{"formula": "B2 HfRu", "sg": "Pm-3m", "case": "+3% uniaxial strain along [111], other dimensions held", "xc": "DFT-r2SCAN", "remark": "without LO-TO splitting", "highest-frequency Γ mode without LO–TO splitting [cm^-1]": 163}
{"formula": "C6H4BCl3N2Se", "sg": "C2/m", "case": "at 1.5 GPa", "xc": "r2SCAN+rVV10", "computed bandgap [eV]": 1.53}